Simulation summary

AgBC4N4 (silver tetracyanoborate) [P-43m], -1.6% (001) biaxial strain by DFT-PBEsol -> onset of strong absorption (10 per μm) 4.170 eV, reflectance at 589 nm 8.077 %, refractive index at 589 nm 1.794, extinction coefficient at 589 nm 0.000, refractive index at 193 nm 2.058, extinction coefficient at 193 nm 0.131